Simulation summary

crystal	system	method	remark	result
4H-CSi	aluminum-hydrogen pair (Al(Si)–Hᵢ), at a cubic (k) Si lattice site, total spin moment 1 μB in the -1 charge state and 0 μB in the -2 charge state	HISS	one charge is never the lowest (negative U); the pair isn't bound at some charges; such values missed their lab check	emission width at 0 K (electron capture at charge -1) 0.62 eV; emission width at 0 K (hole capture at charge -2) 0.52 eV
corundum (Al₂O₃)	yttrium-vacancy pair (Y(Al)–V(O)), total spin moment of 0 μB in the 0 charge state and 1 μB in the -1 charge state	DD-r²SCAN	such values missed their lab check	emission width at 0 K (hole capture at charge -1) 0.68 eV